DFT results

Compound & Symmetry & Functional & Result \\
\hline
PtNi3Co3 & P63/m, No. 176 & r2SCAN & abs(m_spin) on Co (SOC) 2.06 μ_B; abs(m_spin) on Ni (SOC) 0.82 μ_B; abs(m_spin) on Pt (SOC) 0.41 μ_B; net spin magnetisation including spin-orbit coupling 8.43 μB per formula unit \\
K2YNpSe4 & P2/m & r2SCAN+rVV10 & abs(m_spin) on Np (SOC) 3.58 μ_B; net spin magnetisation including spin-orbit coupling 3.87 μB per formula unit \\
WURbO6 & Imma, No. 74 & r2SCAN+U & abs(m_spin) on U (SOC) 0.83 μ_B \\
ScCuTlF6 & C2, No. 5 & r2SCAN+U & abs(m_spin) on Cu (SOC) 0.81 μ_B; net spin magnetisation including spin-orbit coupling 1.00 μB per formula unit \\
Gd2SiAt2 & P-3m1, No. 164 & r2SCAN+rVV10 & abs(m_spin) on Gd (SOC) 7.04 μ_B \\
OsYRb2O6 & Fm-3m, No. 225 & r2SCAN & abs(m_spin) on Os (SOC) 0.23 μ_B \\
Rb5Pu2O12 & P-1, No. 2 & r2SCAN & abs(m_spin) on Pu (SOC) 0.90 μ_B; net spin magnetisation including spin-orbit coupling 0.89 μB per formula unit \\
Y2CoIrAl & Imm2 & r2SCAN & abs(m_spin) on Co (SOC) 1.20 μ_B; net spin magnetisation including spin-orbit coupling 0.96 μB per formula unit \\
PtCoLa2N & P4/mmm, No. 123 & r2SCAN & abs(m_spin) on Co (SOC) 1.47 μ_B \\
PbCm2Si2S8 & Cc, No. 9 & r2SCAN & absolute local spin moment on curium including SOC 6.55 μ_B; net spin magnetisation including spin-orbit coupling 13.67 μB per formula unit \\
PuPaNa2Te4 & P2/m, No. 10 & r2SCAN+rVV10 & abs(m_spin) on Pa (SOC) 1.25 μ_B; abs(m_spin) on Pu (SOC) 5.02 μ_B; net spin magnetisation including spin-orbit coupling 6.77 μB per formula unit \\
Ca2Y3NpN6 & C2/m & r2SCAN & abs(m_spin) on Np (SOC) 1.73 μ_B \\
WFeNi2 & I4/mmm & r2SCAN & abs(m_spin) on W (SOC) 0.36 μ_B; abs(m_spin) on Fe (SOC) 2.52 μ_B; net spin magnetisation including spin-orbit coupling 1.76 μB per formula unit \\
Na3Ce2PaS6 & C2/m & r2SCAN & abs(m_spin) on Ce (SOC) 1.10 μ_B; abs(m_spin) on Pa (SOC) 1.00 μ_B; net spin magnetisation including spin-orbit coupling 3.86 μB per formula unit \\
PuAc2K3Se6 & C2/m, No. 12 & r2SCAN+rVV10 & abs(m_spin) on Pu (SOC) 4.68 μ_B; net spin magnetisation including spin-orbit coupling 4.86 μB per formula unit \\
TlAgMnCl6 & P312 & r2SCAN+U+rVV10 & abs(m_spin) on Mn (SOC) 4.48 μ_B \\
PaSr2H8 & Immm, No. 71 & r2SCAN & abs(m_spin) on Pa (SOC) 0.66 μ_B; net spin magnetisation including spin-orbit coupling 0.94 μB per formula unit \\
CuPt2Mn & P4/mmm, No. 123 & r2SCAN & abs(m_spin) on Mn (SOC) 4.02 μ_B \\
Mn2TaPaH6 & R-3m, No. 166 & r2SCAN & abs(m_spin) on Pa (SOC) 0.34 μ_B; abs(m_spin) on Mn (SOC) 0.29 μ_B \\
CoSb2S2O4F12 & P-1, No. 2 & r2SCAN+U+rVV10 & abs(m_spin) on Co (SOC) 2.64 μ_B; net spin magnetisation including spin-orbit coupling 3.00 μB per formula unit \\
NpLi2K2Te4 & C2/m, No. 12 & r2SCAN+rVV10 & abs(m_spin) on Np (SOC) 3.11 μ_B \\
V2TaScO6 & R3, No. 146 & r2SCAN+U & abs(m_spin) on V (SOC) 2.11 μ_B \\
Li3CeSc2Te6 & C2/m & r2SCAN+rVV10 & abs(m_spin) on Ce (SOC) 1.03 μ_B \\
CrW3P8 & Cm, No. 8 & r2SCAN & abs(m_spin) on Cr (SOC) 1.68 μ_B \\